DFT results

DFT-r2SCAN run on LaPd4Zn (F-43m) finished: calculated density = 9.582 g/cm3, nearest-neighbor distance averaged over all atoms = 2.824 Å, lattice constant a = 7.587 Å, minimum nearest-neighbour distance for Pd = 2.664 Å
PET-OMAD-S (machine-learned potential) run on Ir4Rh4Zn4MgAl3 (P-42m) finished: min. optical phonon freq. at Γ (imag. as negative) = 87.57 1/cm
DFT-HSE06 run on CeNi (Pm-3m) finished: average volume per atom = 19.2 A^3/atom
DFT-PBEsol run on CeCoNiAs2 (P4/nmm) finished: heat of formation = -0.87 eV atom⁻¹
DFT-r2SCAN run on ordered Ba0.25Sr0.75ZrO3 (P-42m) finished: average volume per atom = 14.2 A^3/atom
CAM-B3LYP run on Si2GeC3 (Cm), Cm order with 50% unlike pairs (remark: doubtful: the k-mesh, or the interpolation on it, may be too coarse) finished: theoretical bandgap = 8.16 eV
DFT-r2SCAN run on FeCo3Pt4Ni6 (Pm) finished: N(E) within ~0.4 eV of E_F = 0.934 states/eV per atom, spin polarization around the Fermi energy = -67.06 %, maximum local spin moment = 3.203 Bohr magnetons
DFT (LDA) run on SnTaVS6 (P-31m) (remark: not the ground state) finished: N(E) within ~0.4 eV of E_F = 0.495 states/eV per atom, spin polarization around the Fermi energy = 28.40 %, maximum local spin moment = 0.455 Bohr magnetons
DFT-r2SCAN run on HfZr3NbN5 (Imm2) finished: N(E) within ~0.2 eV of E_F = 0.351 states/eV per atom
DFT-r2SCAN run on Ni5AgIn9 (P31m), +2% biaxial strain in the (0001) plane, other dimensions held finished: N(E) within ~0.4 eV of E_F = 0.314 states/eV per atom, average in-plane stress (σ_xx + σ_yy)/2 (tensile > 0) = 4.125 GPa
optB86b-vdW run on Ta4RhSn (I422) finished: average volume per atom = 18.1 A^3/atom
optB88-vdW run on Ni2Cu2Zn (R-3m) (remark: doubtful: it includes the strain energy of another functional's geometry) finished: heat of formation = 0.01 eV atom⁻¹